Compound; Space group; Method; Minimum optical phonon frequency ω_min at the Γ point (imaginary modes negative) [cm^-1]
monoclinic In2Al5N4As3; Cm; DFT-r2SCAN; 58.10
tetragonal Rb2CrBr4; I4/mmm; PET-OMat-S (machine-learned potential); 38.15
orthorhombic ZrWSi; Ima2; PET-MAD-S 1.6 (machine-learned potential); 112.2
monoclinic AgSO3; P2_1/m; DFT-r2SCAN; -487.8